Crystal; Case; Functional; Remark; Distance from the attacked Ti to the leaving O [Å]; Distance from the attacked Ti to the molecule's attacking H [Å]; Distance from the molecule's attacking H to the transferred H [Å]; Distance from the leaving O to the transferred H [Å]
amorphous phase of TiO₂; reaction Ti-O + H2 → Ti-H + H-O of one molecule with one Ti-O bond, post-reaction configuration for one typical 1.92 Å bond, original first shell of the attacked Ti: 6 O, of the leaving O: 3 Ti at 102° and 160° to the bond; r2SCAN+rVV10; "a learned potential made the glass; other bonds change too; reducing the cations instead may be far more favourable; the attacked bond doesn't fully break"; 2.12; 1.77; 1.98; 0.99